DFT results

| Compound | Space group | Case | Method | Remark | Specific surface energy [J/m²] |
|---|---|---|---|---|---|
| (110)-oriented Co2Cr3SiC surface | Fd-3m, No. 227 | - | GGA-PBEsol | - | 3.14 |
| (100)-oriented Mn3V4LiK8H24 surface | Pm-3m, No. 221 | - | r2SCAN+rVV10 | - | 0.56 |
| (101)-oriented AlFe2Mn2B4 surface | Immm, No. 71 | - | GGA-PBEsol | - | 2.47 |
| (111)-oriented Zn2CuRu surface | Fm-3m, No. 225 | - | r²SCAN | - | 1.86 |
| (100)-oriented CuY3Te5 surface | Cm, No. 8 | - | r²SCAN | - | 0.33 |
| (010)-oriented Cs8CrO5N9F surface | C2, No. 5 | treated as non-magnetic | r²SCAN | - | 0.12 |
| (110)-oriented Mo2Nb2O11 surface | Cm, No. 8 | - | r²SCAN | may be polar | 0.68 |
| aluminium vanadate (AlVO4) | F-43m, No. 216 | (110) facet | r²SCAN | - | 0.80 |
| (110)-oriented TcTi3O8 surface | C222, No. 21 | - | r²SCAN | - | 1.08 |
| (201)-oriented BiCdLi surface | Pnma, No. 62 | - | r2SCAN+D4 | - | 0.38 |
| (101)-oriented Mg2FeO5B ludwigite surface | - | - | r2SCAN+U | - | 1.38 |
| (21-31)-oriented RuMnTc3V3 surface | R-3m, No. 166 | - | r2SCAN+rVV10 | - | 3.47 |